First-principles data

## bare Rh(111), surface Rh atom (bonded to 9 Rh, and to C of the adsorbate; 0.1 Å above the adsorbate-free surface's top heavy atom) beside intact adsorbed CF3COOH, coverage 1.01 per nm²
r2SCAN on r2SCAN+rVV10 geometries results
ground-state partial charge on Rh from Bader analysis: 0.04 e
q_Bader(Rh) with the core hole (hole charge included): -0.09 e